DFT results

* Bi3SbS3Te3 [#6]: HSE06+D3(BJ) calculated Eg 0.83 eV
* Mg5Se2Te3 [#119], +1.6% strain along the [001] axis, no transverse cell relaxation: DFT (r2SCAN) average nearest-neighbor distance ⟨dNN⟩ 2.708 Å, shortest Se nearest-neighbour distance 2.620 Å, longest Se–neighbour distance in the first coordination sphere 2.628 Å
* AuCu2Sn [#119]: PET-OMat-S (machine-learned potential) softest optical mode frequency at q = 0 (negative if unstable) 75.94 cm⁻¹
* BaPt3B2 [#191]: PET-MAD-S 1.6 (machine-learned potential) enthalpy of formation -0.45 eV/atom
* SnCdSe2 [#115]: hybrid DFT (HSE06) calculated lowest direct bandgap 1.044 eV
* Zr2GaC [P63/mmc]: DFT-PBEsol (remark: without LO-TO splitting) highest-frequency Γ mode without LO–TO splitting 580 cm⁻¹
* CsAlC2S2O4 [#2]: hybrid DFT (HSE06) calculated Eg 4.16 eV
* tin disulfide (SnS2) [#227]: DFT (r2SCAN) Voigt–Reuss–Hill shear modulus 29.82 GPa, Young's modulus (Voigt–Reuss–Hill average) 73.32 GPa, elastic stiffness constant C11 72.15 GPa, elastic stiffness constant C12 31.70 GPa, elastic stiffness constant C44 38.68 GPa